Calculated properties

hydroxylated (101) surface of α-cristobalite SiO$_{2}$, 4.9 OH nm⁻², all single silanols, reaction O-TaCl4* + GeH4 → O-TaHCl3* + GeH3Cl (ligand swap with a co-reactant; following O-H* + TaCl5 → O-TaCl4* + HCl; the grafted Ta is bonded to one O and one OH of the surface), surface cell area 1.63 nm² by transition-state theory on rev-vdW-DF2//r2SCAN+rVV10 (remark: not checked against measurements; the products lie above the transition state) → log10(k/s⁻¹) from the adsorbed state at 300 °C 2.4, log10(k/s⁻¹) from the adsorbed state at 400 °C 3.8
Si, complex formed by a F interstitial and an O interstitial, charge 0, spin 1/2, about Cs symmetry, nucleus: Si with 4 Si at 2.33 to 2.36 Å, 5.45 Å from the atom with the most spin by PBEsol on HSE06 geometries (remark: this charge is never the stable one) → atomic spin population (Voronoi partitioning) 0.007 electrons
hydroxylated (0001) surface of α-Al$_{2}$O$_{3}$ with a bridging OH density of 15.3 nm⁻², reaction O-AlMe(OiPr)* + O3 → O-Al(OiPr)(OOOMe)* (oxidant's insertion; following O-H* + AlMe2(OiPr) → O-AlMe(OiPr)* + CH4; the grafted Al is bonded to one O and one OH of the surface), surface cell area 1.37 nm² by transition-state theory on r2SCAN+rVV10 (remark: not checked against measurements; a barrierless path may exist; a higher saddle may lie on the way; a lower path may exist; one determinant describes ozone poorly; the saddle covers only a later part of the step; the saddle may be that of another motion) → log10(k/s⁻¹) from the start of the reaction path at 100 °C 10.7, log10(k/s⁻¹) from the start of the reaction path at 200 °C 11.0, log10(k/s⁻¹) from the start of the reaction path at 300 °C 11.2, log10(k/s⁻¹) from the start of the reaction path at 400 °C 11.4
RuAl (Pm-3m), under a constant hydrostatic pressure of 8 GPa, in tension along [100], other stresses relaxed, stress and strain counted from the hydrostatic state by r²SCAN → transverse strain ε$_{⊥}$ orthogonal to [010] and the load under an applied tensile strain of 15% -4.1 %, transverse strain ε$_{⊥}$ orthogonal to [010] and the load under an applied tensile strain of 16.3% -4.5 %, transverse strain ε$_{⊥}$ orthogonal to [010] and the load under an applied tensile strain of 17.5% -4.9 %, transverse strain ε$_{⊥}$ orthogonal to [010] and the load under an applied tensile strain of 18.1% -5.1 %, transverse strain ε$_{⊥}$ orthogonal to [010] and the load under an applied tensile strain of 18.8% -5.4 %, transverse strain ε$_{⊥}$ orthogonal to [010] and the load under an applied tensile strain of 20% -5.9 %
initially clean amorphous HfO$_{2}$ after adsorption of 5.0 HF/nm², reaction HF(g) → HF(surface, split or whole), surface unit cell of 1.20 nm² by RPBE//r2SCAN+rVV10 (remark: not checked against measurements; a rebuilt layer, which a real surface needn't reach; one patch of a glass that a learned potential made) → mean ΔE$_{rxn}$ from zero up to this coverage -1.23 eV, incremental reaction energy, averaged from 2.5 per nm² up to this coverage -0.89 eV
C1 W2 (No. 162), neutral C vacancy, lowest-energy V_C site, Δμ_C = 0 relative to the elemental phase by r2SCAN+rVV10 on rescaled r2SCAN geometries (remark: not checked against measurements) → ΔE$_{f}$ 0.10 eV
Al1 Rh1 (No. 221), bound Cl–vacancy pair, with the vacancy on the Rh site, by RPBE on rescaled r2SCAN geometries (remark: not checked against measurements; the small cell strains the interstitial, raising its energy) → common logarithm of the vacancy content per matrix atom that puts half of the Cl in Cl–vacancy complexes at 100 °C -55.2, common logarithm of the vacancy content per matrix atom that puts half of the Cl in Cl–vacancy complexes at 400 °C -31.1, common logarithm of the vacancy content per matrix atom that puts half of the Cl in Cl–vacancy complexes at 800 °C -19.9
oxygen-vacancy–sulfur complex near the interface of an amorphous Al$_{2}$O$_{3}$ film on amorphous In$_{3}$GaZn$_{2}$O$_{8}$, depth in a-In$_{3}$GaZn$_{2}$O$_{8}$ = 0.4 Å, relative to interface 1 by r²SCAN (remark: one site in one model; a metastable level in HSE06; the glass itself may hold the carrier; the passivant doesn't stay bonded at the defect; includes a wider rearrangement of the stack; the same calculation in HSE06 missed its lab check) → defect level (+3/+2) above E$_{V}$ of a-In$_{3}$GaZn$_{2}$O$_{8}$ 0.21 eV
tetragonal SrSi$_{2}$, r2SCAN-optimized geometry by PBEsol + Boltzmann transport with a constant relaxation time (remark: the same calculation in r2SCAN missed its lab check on Hall coefficients for a constant mean free path; a component's sign depends on the scattering that is assumed) → 295 K ordinary Hall coeff. (low field, B along a, − for electrons, + for holes) 2.95 ×10⁻¹⁰ m³/C, low-field ordinary Hall coefficient R$_{H}$ at 295 K for B ∥ c 0.517 ×10⁻¹⁰ m³/C, ordinary Hall coefficient R$_{0}$ in the weak-field limit at 295 K, averaged over directions (negative for electron-like carriers) 2.14 ×10⁻¹⁰ m³/C
one adsorbed Cu atom at a B-type step (triangular microfacet) of Cu(111) with an alternating Cu–In step edge by r2SCAN+rVV10 (remark: this method missed its lab check on metal adatoms; the adatom is metastable, as it's lower once it enters or rearranges the surface; the added element's arrangement is assumed) → adsorption energy at the base of the step, with respect to an isolated atom (negative means binding) -3.787 eV
reaction Ru(tmm)(CO)3* → Ru(CH2C(CH)CH2)(CO)3* + H* on Ru(0001), tmm: trimethylenemethane by harmonic transition-state theory on r2SCAN+rVV10//rev-vdW-DF2 (remark: the same calculation in rev-vdW-DF2 missed its lab check on barriers; a ligand is bound by another atom than usual) → log10 of the backward rate constant in site⁻¹ s⁻¹ at 300 °C and unit coverages 0.9
Ta_W–V_Se complex in free-standing monolayer 2H-WSe$_{2}$ by HSE (remark: depends on the cell's size; the carrier is lower when delocalised; such values missed their lab check) → ε(1+/0) − E$_{v}$ -0.27 eV, E$_{c}$ − ε(1+/0) 2.35 eV, (+1/0) charge transition level relative to the vacuum level -5.75 eV
ferroelectric LiNbO$_{3}$, Ru interstitial by HSE (remark: the guest may have taken a host atom's site) → d$_{min}$(Ru–O), q = +4 1.92 Å, d$_{min}$(Ru–O), q = +3 2.02 Å, d$_{min}$(Ru–O), q = +2 2.07 Å, d$_{min}$(Ru–O), q = +1 2.07 Å
Hf$_{0.5}$Zr$_{0.5}$O$_{2}$ with the monoclinic P21/c structure, Lu acceptors on 6.25% of the cation sublattice, O-site vacancies (1.56%) providing charge compensation, unstressed, disorder represented by a single Hf$_{15}$Zr$_{15}$Lu$_{2}$O$_{63}$ quasirandom cell by r²SCAN (remark: not checked against measurements) → calculated energy band gap (counting any defect levels) 3.88 eV
(0001) surface of β-Si$_{3}$N$_{4}$ with 6.0 NH$_{2}$ nm⁻² and 6.0 NH nm⁻², etch step (*N)2(*NH)Si(NH2) + HF(g) → (*N)(*NH)SiF(NH2) + *NH (HF breaking the Si-N back bond (to *N)), surface unit cell of 1.50 nm² by transition-state theory on rev-vdW-DF2//r2SCAN+rVV10 (remark: r2SCAN+rVV10 missed its lab check on barriers; a higher saddle may lie on the way) → log10 of the reaction rate per free site (s⁻¹) from the gas at 1 Torr and 250 °C -8.9, log10 of the reaction rate per free site (s⁻¹) from the gas at 1 Torr and 600 °C -4.4, log10(k/s⁻¹) from the adsorbed state at 25 °C -19.1, log10(k/s⁻¹) from the adsorbed state at 250 °C -5.6, log10(k/s⁻¹) from the adsorbed state at 600 °C 1.7
gaseous Sn(SH)3, name: tris(sulfanyl)tin by r2SCAN-D4//ωB97X-D3(BJ) (remark: not checked against measurements) → vertical ionization energy 7.99 eV, IE_ad 7.29 eV, electron affinity at the fixed neutral geometry 2.24 eV, electron affinity E(optimized neutral) − E(optimized anion) 3.01 eV, vertical electron detachment energy of the anion 3.43 eV
aqueous Si(CH$_{3}$)(OH)$_{2}$-NHSiH$_{3}$ + H$_{3}$PO$_{4}$ reaction (Si–N cleavage, SiCN cluster model), 3 added explicit waters, c(etchant) = 1 mol/L, along the associative path by ωB97M-V/SMD//B3LYP-D4 (remark: this method missed its lab check) → electronic complexation energy (reactant complex minus separated reactants) -58.2 kJ mol⁻¹, ΔE‡_el (separated reactants → TS1, Si-O bond formation) -34.2 kJ mol⁻¹, relative electronic energy of the adduct intermediate (separated reactants set to zero) -69.6 kJ mol⁻¹, E$_{el}$(TS2, Si–N cleavage) − E$_{el}$(separated reactants) -60.5 kJ mol⁻¹, ΔE$_{el}$(separated reactants → product complex) -116.6 kJ mol⁻¹
decomposition of adsorbed C$_{2}$H$_{2}$ to adsorbed CHC and adsorbed H on the nitrogen-terminated (10-11) face of ε-TaN by RPBE//rev-vdW-DF2 → activation energy (E$_{a}$) relative to the adsorbed reactant state 1.41 eV, saddle-point energy with respect to the gaseous reactant -1.50 eV
low-density amorphous InGaZnO$_{4}$ (5.24 g/cm³), O atom (bonded to 1 Ga and 3 Zn; to 1 Ga and 2 Zn without the defect; 2.58 Å from the defect) at an O vacancy holding two H (charge 0; as two H on metals; the missing O was bonded to 2 In and 2 Zn; nearest metals In at 1.9 Å, In at 2.2 Å, Zn at 2.3 Å, Zn at 2.3 Å and Ga at 3.4 Å) by LAK on r2SCAN geometries (remark: such values missed their lab check; a learned potential made the glass) → oxygen-17 quadrupolar coupling C_Q 3.56 MHz
Al(CH$_{3}$)Cl_ads on rhodium (111) by rev-vdW-DF2 (remark: this method missed its lab check; some starts fell apart, so it may be short-lived) → formation energy (reference phases: Al(s), CH$_{4}$(g), HCl(g), H$_{2}$(g)) -2.47 eV
TiN(111), with a full layer of O in the places of the next N, and H on one O in three, reaction O-H* + Ru(EtCp)2 → O-Ru(EtCp)* + EtCpH (Ru(EtCp)2 = bis(ethylcyclopentadienyl)ruthenium) at a full inhibitor layer of trimethoxy(propyl)silane (bound by Si(nPr)(OMe)3 + H* → SiC5H13O2* + CH4O; 1.8 per nm²), 1.62 nm² cell, gas at 10 Pa by transition-state theory on optB88-vdW//r2SCAN+rVV10 (remark: not checked against measurements; an unconfirmed saddle; with estimated vibrations) → log10(net TOF / s⁻¹) at 150 °C, without competing reactions -20.2, log10(net TOF / s⁻¹) at 250 °C, without competing reactions -16.5, log10(net TOF / s⁻¹) at 350 °C, without competing reactions -14.0
CHNH$_{2}$* → CNH$_{2}$* + H* step on the Si-terminated PtSi(011) slab (axes b < a < c) by harmonic transition-state theory on r2SCAN+rVV10//rev-vdW-DF2 (remark: the same calculation in rev-vdW-DF2 missed its lab check on barriers; the surface itself rearranges) → log10 of the backward rate constant in site⁻¹ s⁻¹ at 300 °C and unit coverages 1.0
Si0.5Ge0.5(100), with OH on each dimer's Si and H on its Ge, on alternate sides of the row, after replacing 2.4 OH per nm² by Cl, removal of one surface atom as SiCl(g), 1.23 nm² cell by RPBE//r2SCAN+rVV10 (remark: not checked against measurements; an upper bound; one random arrangement of the alloy) → removal energy at the easiest site found, with any ligands taken from the surface 4.52 eV
gas-phase reaction HfCl3(OSiMe3) → HfCl3 + OSiMe3 by a collision-limit estimate on ωB97M(2)//PBE0-D3(BJ) (remark: not checked against measurements) → upper limit of log10 k∞ (k∞ in s⁻¹) at 200 °C -46.5, upper limit of log10 k∞ (k∞ in s⁻¹) at 300 °C -35.0, upper limit of log10 k∞ (k∞ in s⁻¹) at 400 °C -26.9
anatase TiO2 with 4 Ge for Ti in 8 formula units, one quasi-random cell, stress-free, space group P2221, the ideal anatase cell's axes a ≤ b by r2SCAN+rVV10 (remark: this method missed its lab check) → polar soft-mode frequency ω$_{SM}$ along a 303 cm^-1, soft-mode frequency along the b axis 303 cm^-1, soft phonon frequency for polarization along c 437 cm^-1, a-axis soft-mode contribution normalized to the a-axis ionic dielectric constant 0.25, fraction of the b-axis ionic permittivity due to the soft mode 0.25, c-axis soft-mode contribution normalized to the c-axis ionic dielectric constant 0.82
polar orthorhombic (Pca21) ZrO2 with Sn on 12.5% of the cation sites, stress-free, one quasi-random Zr28Sn4O64 cell by GGA-PBEsol (remark: not checked against measurements) → ⟨ε$_{∞}$⟩ 5.47
N on O's site in amorphous In-Ga oxide (In:Ga = 2:1) by HSE (remark: a learned potential made the glass; not checked against measurements, and a related check on crystals missed) → std. dev. of the charge-state transition level ε(+1/-1) over sites 0.27 eV, standard deviation over sites of the (+1/-1) transition level above the valence band maximum 0.24 eV
NH$_{2}$NH* → NH$_{2}$N* + H* on Mo(321) by harmonic transition-state theory on r2SCAN+rVV10//rev-vdW-DF2 (remark: the same calculation in rev-vdW-DF2 missed its lab check on barriers) → log10 of the forward rate coefficient in s⁻¹ at 200 °C 5.7, log10 of the forward rate coefficient in s⁻¹ at 300 °C 7.1, log10 of the forward rate coefficient in s⁻¹ at 400 °C 8.0, log10 of the backward rate constant in site⁻¹ s⁻¹ at 300 °C and unit coverages -0.7
Hf3Cu4Ge2 (P-62m), r2SCAN structure by r2SCAN with spin–orbit coupling + Boltzmann transport with a constant relaxation time (remark: the same calculation in r2SCAN missed its lab check on Hall coefficients for a constant mean free path) → 295 K ordinary Hall coeff. (low field, B along a, − for electrons, + for holes) -3.58 ×10⁻¹⁰ m³/C, low-field ordinary Hall coefficient R$_{H}$ at 295 K for B ∥ c 2.27 ×10⁻¹⁰ m³/C, ordinary Hall coefficient R$_{0}$ in the weak-field limit at 295 K, averaged over directions (negative for electron-like carriers) -1.63 ×10⁻¹⁰ m³/C
clean Ge(001)-(2×1) under −3.0% biaxial strain, reaction PH3(g) → PH2* + H* (dissociative adsorption) at the two atoms of one dimer (bare Ge and bare Ge), surface cell area 2.41 nm² by transition-state theory on rev-vdW-DF2//r2SCAN+rVV10 (remark: r2SCAN+rVV10 missed its lab check on barriers) → log10 of the reaction rate per free site in s⁻¹ from the gas at 1 Torr and 300 °C 0.9, log10 of the reaction rate per free site in s⁻¹ from the gas at 1 Torr and 400 °C 1.1, log10 of the reaction rate per free site in s⁻¹ from the gas at 1 Torr and 500 °C 1.3, log10(k/s⁻¹) from the adsorbed state at 300 °C 4.7, log10(k/s⁻¹) from the adsorbed state at 400 °C 5.9, log10(k/s⁻¹) from the adsorbed state at 500 °C 6.7
clean CoSi$_{2}$(111) surface with Si–Co–Si trilayer termination, surface Si atom (bonded to 3 Co and 3 Si, and to F of the adsorbate; 0.1 Å below the adsorbate-free surface's top heavy atom) beside reacted CF3 (split into CF2 (on Co and Si) and F (on Si)), areal coverage of 0.91 per square nanometer by r2SCAN+rVV10 (remark: other products may be lower) → distance from Si to its nearest bonded Co neighbour 2.31 Å, longest Si–Co bond length 2.32 Å, minimum bond distance r$_{min}$(Si–Si) 2.57 Å, longest Si–Si bond length 2.58 Å, d(Si–F_ads) 1.60 Å
gas-phase reaction WBr4 + H2 → WHBr3 + HBr by transition-state theory on r2SCAN-D4//ωB97M-V (remark: not checked against measurements; the saddle lies below the separated products; oxidative addition wasn't searched) → log10 of the effective first-order rate constant in s⁻¹ for 100 Pa of coreactant at 200 °C -7.0, log10 of the effective first-order rate constant in s⁻¹ for 100 Pa of coreactant at 300 °C -4.9, log10 of the effective first-order rate constant in s⁻¹ for 100 Pa of coreactant at 400 °C -3.4